First-principles data

RPBE on rescaled r²SCAN geometries gives an unsupported nanowire of diameter 0.78 nm with its axis along [100], made of TiSi<sub>2</sub> (titanium disilicide) [Cmcm, no. 63] (Ti<sub>4</sub>Si<sub>8</sub> per period, 12 atoms in total) a density of states at the Fermi level of 0.596 states/(eV atom).